Simulation summary

Calculations on a pair made of Zn at the Ga position and the Ga vacancy in gallium arsenide (net spin 0 μB at charge -2 and 1 μB at charge -3) with HISS (remark: the same atoms are lower as another defect; the spin is unsure; a lower electronic state was found; the pair isn't bound at some charges; one vibration describes it poorly; such values missed their lab check) yield a Huang–Rhys factor in charge state -2, starting from the geometry of charge state -3 of 22, an effective phonon energy at charge -2, -2/-3 configuration coordinate of 14 meV, a Huang–Rhys factor in charge state -3, starting from the geometry of charge state -2 of 73 and an effective phonon energy at charge -3, -2/-3 configuration coordinate of 15 meV.

With HSE06, we obtain for the B_C–H complex near the interface between SiO2 and the polar faces of 4H-SiC (3.8 Å into the 4H-SiC from interface 1, the Si face, (0001), of 4H-SiC against SiO2) (remark: one site in one model; the passivant doesn't stay bonded at the defect; this method missed its lab check) a thermodynamic charge-state transition energy (0/-2) measured from the valence band top of 4H-SiC of 2.85 eV.

With HSE06 on r2SCAN geometries, we obtain for a Ga atom (neighbours O at 1.86, 1.86, 1.96, 1.97 and 1.99 Å; nearest metal Zn at 2.87 Å; 3.83 Å from the defect) at an O vacancy (charge +2; the missing O was bonded to 2 Ga and 1 Zn; nearest metals Ga at 2.2 Å, Zn at 2.5 Å, Ga at 2.9 Å, Ga at 3.0 Å and Ga at 3.2 Å) in amorphous phase of In-Ga-Zn-O with 1:4:1 cation stoichiometry (remark: such values missed their lab check; a learned potential made the glass; includes a lasting rearrangement of the glass) a ⁷¹Ga quadrupolar coupling constant C_Q of -14.9 MHz and a quadrupole asymmetry parameter η of 0.66.

With r2SCAN ΔSCF on HSE06 geometries, we obtain for an In atom (bonded to 5 O at 2.06 to 2.32 Å and 1 N at 2.30 Å; bonded to the added N; 2.0 Å into the amorphous InGa3Zn2O8 from the interface) at an O vacancy with added N (charge +3; spin moment 2 μB; 0.1 Å into the amorphous HfO2 from the interface) in a stack of non-crystalline HfO2 layer over a non-crystalline InGa3Zn2O8 underlayer (remark: atoms' shifts narrowly missed their lab check; one small model of the interface; the mean of any spin-split line; includes a wider rearrangement of the stack; atoms move off their sites) a change in the same atom's In 3d binding energy on introducing the defect of 0.51 eV.

Calculations on an ordered monolayer of the phosphonic acid C12H11O3P (R-PO(OH)2 → RPO3H* + H*, R = biphenyl-4-yl, H* on a surface anion) on bare GaN(10-10) (4.06 molecules per nm², 2 per cell) with BEEF-vdW on rev-vdW-DF2 geometries (remark: this kind of calculation missed its lab check; such changes were mostly too negative; protons moved, so the layer isn't quite the equation's product) yield a change in work function after coating, taken as the vacuum-level step with band bending neglected of 0.29 eV.

Calculations on an N atom (bonded to 3 Si at 1.74 to 1.87 Å; 2.6 Å from the defect's centre; 1.9 Å into the amorphous Si4O5N2 from the interface) at a Si dangling bond (backed by three Si, a centre of the Pb family) with added OH (charge 0; 0.7 Å into the Si from the interface) in a stack of Si4O5N2 on (001)-oriented Si with HSE06 ΔSCF (remark: atoms' shifts narrowly missed their lab check; one small model of the interface) yield a change in the same atom's N 1s binding energy on introducing the defect of 0.20 eV.

Calculations on Pd diffusion via vacancies in rhodium aluminide (#221) (on Al's site, paired with a vacancy of Al, rich limits set by the pure elements or spontaneous vacancies, ignoring other compounds) with r²SCAN (remark: this method missed its lab check; may not be converged with the cell's size; an upper bound; diffusion in real samples may be far faster) yield a Q with thermal equilibrium vacancies (Rh-rich limit) of 3.32 eV and a Q with thermal equilibrium vacancies (Al-rich limit) of 5.11 eV.

With G0W0@ωB97X-D3(BJ)//ωB97X-D3(BJ), we obtain for gaseous SnCl3(OH) (name: trichloro(hydroxo)tin) a binding energy of occupied level 1, counted from the highest, with levels of like energy grouped of 12.3 eV.

With r2SCAN ΔSCF on r2SCAN+rVV10 geometries, we obtain for a C atom (in C4H10AlO; bonded to 3 H and Al) of reacted AlMe2(OiPr) (split into C4H10AlO (on Mo and O) and CH3 (on Mo)) on Mo(110), with half a layer of O in threefold hollows (2×1) (coverage 0.89 per nm²) (remark: not checked against measurements; other products may be lower; the hole is probably overscreened in this small cell) a C 1s core-level shift vs. C bonded to 3 H and Al in gaseous AlMe2(OiPr) (adsorbate-free surface work function added) of -0.20 eV.

With PBEsol + non-self-consistent spin-orbit coupling on rescaled r2SCAN geometries, we obtain for a free-standing 0.73 nm thick (100) film of PtAl (P213) (6 atomic layers, both faces Al/Pt-terminated and cut 0.92 Å above the next Al/Pt layer, with 4.2 N atoms/nm² adsorbed in an ordered layer on the top face, 300 K, current along the more conductive in-plane <100> axis) (remark: not checked against measurements) a width-normalised ballistic conductance for a chemical potential shift of -0.2 eV of 2.99 G₀/nm, a width-normalised ballistic conductance for a chemical potential shift of -0.1 eV of 2.76 G₀/nm, a width-normalised ballistic conductance for a chemical potential shift of +0.1 eV of 3.44 G₀/nm and a width-normalised ballistic conductance for a chemical potential shift of +0.2 eV of 2.68 G₀/nm.

Calculations on P-decorated Σ11 (332)[1-10] STGB of FCC Cu (substituting for Cu, 0.83 solute atoms per nm²) with r²SCAN yield a shortest P-Cu contact of 2.30 Å, a Bader charge qB of the P impurity of -0.58 e and an expansion normal to the boundary relative to the clean boundary of -0.02 Å.

Calculations on the etch step (*GeH)(*Si)2Si(OH) + HF(g) → (*GeH)(*Si)2SiF + H2O(g) (HF replacing OH) on Si0.5Ge0.5(100), with OH on each dimer's Si and H on its Ge, on alternate sides of the row (at the Si that starts bonded to O at 1.66, Si at 2.35, Si at 2.36 and Ge at 2.47 Å, whose 1.66 Å bond breaks, 1.22 nm² cell) with HSE06-D3(BJ)//r2SCAN+rVV10 (remark: not checked against measurements; one random arrangement of the alloy) yield an energy of adsorption before reaction (negative = favourable) of -0.64 eV, an energy of reaction for infinitely separated reactants and products of -0.35 eV, a reaction energy before product desorption (relative to isolated reactants) of -0.76 eV and a desorption energy of the gas-phase product of 0.41 eV.

With r²SCAN, we obtain for C on O's site next to Sc on Hf's site in HfO2 (Pca21) (charge +2, at a 3-fold site of O, C1 symmetry, local vibrational mode: the 2nd highest of 2, an asymmetric O-C-O stretch) (remark: its lab check passed, but had no case like this) a harmonic vibrational frequency of 891 1/cm and a harmonic LVM frequency (defect carbon as ¹³C instead of ¹²C) of 871 1/cm.

With transition-state theory on rev-vdW-DF2//r2SCAN+rVV10, we obtain for the reaction N-GaMe2* + NH3 + NH3 → N-GaMe(NH2)* + CH4 + NH3 (co-reactant's ligand exchange; following N-H* + GaMe3 → N-GaMe2* + CH4; the grafted Ga is bonded to one N and one NH2 of the surface) on β-Si3N4(0001) functionalized with 6.0 NH2 and 6.0 NH per square nanometer (1.50 nm² cell) (remark: r2SCAN+rVV10 missed its lab check on barriers) a log10 k for the surface reaction of the adsorbed reactant (k in s⁻¹, 100 °C) of -8.4, a log10 k for the surface reaction of the adsorbed reactant (k in s⁻¹, 200 °C) of -4.4, a log10 k for the surface reaction of the adsorbed reactant (k in s⁻¹, 300 °C) of -1.7 and a log10 k for the surface reaction of the adsorbed reactant (k in s⁻¹, 400 °C) of 0.1.

Calculations on MeOH adsorbed on bare amorphous Al2O3 (coverage 0.90 per nm², intact) with ωB97M-V//r2SCAN+rVV10 (remark: not checked against measurements; one small patch, and a learned potential made the glass; at best metastable, as a reacted form is lower in r2SCAN+rVV10) yield an adsorption energy, negative when adsorption is favourable of -1.50 eV.

With r2SCAN-D4/SMD//B3LYP-D4, we obtain for Hf silicate Hf-O scission by HF with H3O⁺ (aqueous, cluster model Hf(OSiH3)2(OH)-OSiH3) (3 further explicit waters, etchant at 1 mol/L, its parts already together, an alternative to the lowest path found, a path on which the metal first binds the new group) (remark: this method missed its lab check; the metal has fewer neighbors than in many solids, so may react far more easily than its film; the metal may hold too few waters; ωB97M-V's barriers on metals are below measured ones; forms with a further bridge, which can be much lower, were left out) an effective activation Gibbs energy at 25 °C (maximum rise above the lowest preceding minimum, reactants included) of 36.0 kJ/mol.

Calculations on the reaction Rh(cod)(Cp)* → Rh(cyclo[CH2CH2CHCHCH2CHCHCH])(Cp)* + H* on Rh(211) precovered with 7.9 NH per nm² (1.78 nm² cell, cod: 1,5-cyclooctadiene) with RPBE//rev-vdW-DF2 (remark: the reactant is unbound in this method, so this means little) yield an activation energy from the adsorbed reactant of 1.59 eV.

With harmonic transition-state theory on rev-vdW-DF2, we obtain for the decomposition of SiH3CH3* to CH3* + SiH3* on acac-covered Ni/Si-terminated NiSi(111) at 1.9 acac/nm² (1.54 nm² cell, acac: acetylacetonate) (remark: this method missed its lab check on clean surfaces' barriers; only an estimate, as no saddle converged) a log10 of the forward rate coefficient in s⁻¹ at 200 °C of -5.2, a log10 of the forward rate coefficient in s⁻¹ at 300 °C of -2.4, a log10 of the forward rate coefficient in s⁻¹ at 400 °C of -0.4, a log10 kb (s⁻¹ per site, unit coverages) at 300 °C of -9.3 and a log10(reaction probability per collision from the gas) at 300 °C, site blocking by the layer ignored of -14.5.

With HSE06, we obtain for a Cl interstitial defect in cubic yttrium oxide (in the lowest form on its migration path) (remark: a rival form or path lies close; not checked against measurements) a ΔV_rel (q = +1, EF = EV) of 19.6 Å³ and a relaxation volume of the defect with charge +1, electron chemical potential at the CBM of 24.2 Å³.

Calculations on interstitial Ti in diamond-cubic Ge (Fd-3m) (at the measured lattice, charge +2, spin 1, about C3v symmetry, nucleus: Ge with 4 Ge at 2.44 to 2.52 Å and 1 Ti at 2.92 Å, 2.92 Å from the atom with the most spin, mean of 3 alike) with DD-PBE0 on HSE06 geometries (remark: the isotropic part lacks core polarization) yield a ⁷³Ge isotropic HF parameter a of -0.70 MHz and a b(⁷³Ge) (hyperfine tensor with A∥ = a + 2b) of -2.07 MHz.

With r²SCAN, we obtain for interstitial B at the Σ9 (221)[1-10] symmetric tilt grain boundary in fluorite CoSi2 (one solute atom per 1.27 nm²) (remark: not checked against measurements; it's nearly two separate defects in one place) a segregation energy from its most stable form, which pushes one Co off its site into an interstice, in bulk CoSi2 (negative if bound) (most stable site) of -0.01 eV.

Calculations on As on Ge's site next to interstitial H in rutile GeO2 (P42/mnm) (charge +1, spin 1/2, about C1 symmetry, nucleus: O with 2 Ge at 1.87 to 1.92 Å and 1 As at 1.95 Å, 1.95 Å from the atom with the most spin) with DD-PBE0 on HSE06 geometries (remark: this charge is never the stable one) yield an isotropic part of the ¹⁷O hyperfine tensor of -113 MHz, an axial component of the ¹⁷O hyperfine tensor, (A∥ − A_iso)/2 of -20.3 MHz, a quadrupolar coupling constant χ of oxygen-17 of 8.67 MHz and a Voronoi atomic spin population ρ of 0.122 electrons.

With RPBE ΔSCF on r2SCAN+rVV10 geometries, we obtain for a W atom (bonded to O and 4 Cl, and to 2 Ir of the surface) of intact adsorbed WOCl4 on uncovered (111) face of iridium (coverage 0.98 per nm²) (remark: its lab check passed, but had no case like this; partly dissociated, with a bond stretched by over 18%; its calibration, in a metal, may not carry over; at best metastable, as a reacted form is lower; less sure for a transition metal in a compound) a W 4f7/2 binding energy (referenced to the Fermi level, calibrated to one measured line) of 32.88 eV.

Calculations on H_i in the interfacial region of Si3N4 on Si(111) (0.8 Å into the amorphous Si3N4 from interface 2, bonded to 1 N at charge +1, bonded to 1 Si at charge -1) with HSE06 (remark: one site in one model; shallow levels aren't counted; the H stays a proton, with its electrons on the stack's own atoms) yield a stable charge state at the Si VBM of 1 e and a stable defect charge at the n-type limit of the Si gap (EF = E_CBM) of -1 e.